Relaxed structures from a DFT study of Ga on In's site next to interstitial O in In2O3 (Ia-3); on the In site with 6 O at a mean 2.19 Å

They can include metastable forms, forms that only their symmetry keeps from distorting, and reference structures, such as a clean host or a free molecule. Many lattices were held, and may come from another functional. Learned potentials proposed many of the starting structures, and made any amorphous part.

A supercell with the defect (1 Ga, 63 In and 97 O atoms, charge +1, net moment 1 μB), relaxed in HSE06:
161
Lattice="0 -10.157 -10.157 0 -10.157 10.157 -10.157 0 10.157" pbc="T T T"
In -2.194 -10.151 -7.63
In -0.004 -7.605 -7.288
O -0.965 -11.573 -6.428
O -1.42 -8.804 -6.058
In -2.582 -12.336 -5.121
In -0.001 -10.143 -5.086
O -1.504 -13.957 -4.208
O -3.654 -8.81 -4.106
O -4.119 -11.573 -3.74
O -1.372 -11.135 -3.709
O -0.975 -6.503 -3.745
In -0.118 -12.808 -3.109
In -2.212 -15.268 -2.535
In -2.881 -10.152 -2.54
In -2.202 -5.071 -2.539
In -0.001 -17.776 -2.198
In -5.077 -12.697 -2.196
In -0.012 -7.617 -2.207
O -3.729 -14.26 -1.419
O -0.976 -13.815 -1.418
O -6.418 -11.129 -1.419
O -1.325 -9.194 -1.4
O -4.114 -8.731 -1.348
O -0.973 -3.657 -1.339
O -1.406 -16.577 -0.968
O -3.644 -11.494 -0.975
O -1.426 -6.423 -0.978
In -5.065 -15.227 0.002
In -2.51 -13.019 -0.019
In -7.617 -12.354 -0.002
In -5.08 -10.162 0.001
In -2.565 -7.951 -0.016
In -5.069 -5.077 0.019
In -0.001 -5.084 -0.001
In -2.546 -2.883 0.001
O -3.643 -16.573 0.97
O -1.374 -11.466 0.973
O -6.502 -8.82 0.966
O -3.658 -6.425 0.975
O -1.427 -1.342 0.961
O -0.969 -18.889 1.338
O -4.069 -13.801 1.345
O -1.29 -14.235 1.382
O -6.047 -11.587 1.352
O -8.815 -11.13 1.416
O -3.733 -9.198 1.419
O -1.009 -8.675 1.382
O -6.413 -6.066 1.435
O -1.339 -4.113 1.423
O -4.095 -3.659 1.356
In -5.075 -7.627 2.197
In -0.001 -2.541 2.185
In -2.862 -15.221 2.528
In -7.275 -10.164 2.536
In -2.881 -5.085 2.539
In -2.209 -10.161 2.56
In -5.076 -12.704 2.886
In -5.077 -2.564 2.901
O -1.34 -16.19 3.644
O -1.345 -6.07 3.643
O -3.75 -0.963 3.634
O -4.103 -16.649 3.733
O -6.419 -14.265 3.673
O -9.186 -13.812 3.729
O -0.959 -11.583 3.723
O -3.735 -11.14 3.668
O -8.812 -9.186 3.658
O -6.046 -8.746 3.731
O -4.104 -6.507 3.739
O -6.422 -4.115 3.675
O -3.66 -13.894 4.115
O -6.513 -11.502 4.124
O -1.418 -8.825 4.116
O -8.742 -6.422 4.102
O -3.673 -3.743 4.101
In -0.003 -5.125 5.035
In -5.082 -20.308 5.079
In -2.544 -17.423 5.071
In -5.081 -15.237 5.087
In -0.002 -15.23 5.078
In -7.619 -13.044 5.083
In -2.541 -12.36 5.089
In -5.066 -10.163 5.073
In -0.002 -10.164 5.083
In -7.605 -7.945 5.051
In -2.542 -7.289 5.075
In -5.079 -5.084 5.082
In -7.619 -2.884 5.086
O -3.651 -8.822 6.05
O -6.508 -16.571 6.055
O -1.421 -13.895 6.053
O -8.743 -11.509 6.145
O -6.502 -6.423 6.05
O -8.836 -14.307 6.438
O -4.135 -11.585 6.444
O -9.166 -8.732 6.418
O -0.974 -6.513 6.416
O -6.048 -3.659 6.426
O -6.421 -19.34 6.502
O -3.739 -16.201 6.502
O -6.082 -13.814 6.477
O -1.354 -11.137 6.5
O -6.384 -9.169 6.485
O -3.74 -6.059 6.499
O -8.815 -4.111 6.506
In -5.084 -17.763 7.274
In 0.001 -12.699 7.278
In -5.063 -7.604 7.273
In -7.283 -15.209 7.638
In -2.894 -10.164 7.621
In -7.888 -10.082 7.581
In -7.274 -5.079 7.621
In -5.116 -12.68 8.006
O -8.807 -16.181 8.736
O -3.743 -14.256 8.739
O -9.601 -11.526 8.748
O -1.352 -9.19 8.733
O -8.813 -6.075 8.732
O -6.053 -16.62 8.814
O -6.571 -11.158 8.835
O -4.123 -8.74 8.812
O -6.045 -6.5 8.816
O -9.184 -1.415 8.812
O -8.784 -12.543 8.955
O -8.738 -18.954 9.181
O -3.707 -11.493 9.204
O -8.722 -8.853 9.175
O -6.495 -3.738 9.191
O -6.482 -13.822 9.325
In -10.122 -15.201 10.133
In -5.112 -10.147 10.149
In -7.613 -17.424 10.162
In 0 -10.156 10.153
In -2.539 -7.962 10.153
In -7.603 -7.267 10.155
In -10.14 -10.013 10.303
Ga -7.395 -12.484 10.402
O -6.505 -8.823 11.136
O -8.732 -3.743 11.121
O -8.592 -13.84 11.169
O -8.711 -11.174 11.436
O -9.186 -16.625 11.491
O -6.066 -11.659 11.485
O -9.175 -6.516 11.49
O -3.749 -9.191 11.569
O -6.407 -6.048 11.578
In -10.107 -12.678 12.339
In -5.067 -7.612 12.357
In -7.945 -15.243 12.712
In -7.272 -10.164 12.69
In -7.951 -5.073 12.685
In -10.147 -7.612 13.058
O -8.823 -9.214 13.785
O -9.185 -13.808 13.896
O -6.053 -8.738 13.888
O -6.503 -11.501 14.246
O -8.718 -6.438 14.244
In -7.611 -7.968 15.236
O -8.734 -11.5 16.209
O -9.183 -8.735 16.568
In -7.96 -10.155 17.776
